We ran r2SCAN meta-GGA on cubic Ce3CBi [Pm-3m] and found that its average Bader volume of Ce is 23.3 Å^3, its average Bader volume of C is 16.0 Å^3 and its average Bader volume of Bi is 44.0 Å^3.
We ran r2SCAN+U on rhombohedral NiCr3O6 [R3] and found that its C15 is -1.7 GPa.
We ran r2SCAN+rVV10 on RbLaGeSe4 [P21] and found that its splitting of the top two valence bands is 0.22 eV.
When tetragonal Li2LaNpF8 [I-4] is calculated with r2SCAN shifted to the HSE06 gap, the long-wavelength index of refraction is 1.53, the electronic contribution to the dielectric constant is 2.34, the n(589 nm) is 1.54, the static electronic birefringence is 0.030, the refractive-index anisotropy at 589 nm is 0.033 and the Abbe number (ν_d) is 65.